DFT results

NaVO2F2 [P21], Li substituting for Na, 1 in 4 / r2SCAN / substitutional energy -0.03 eV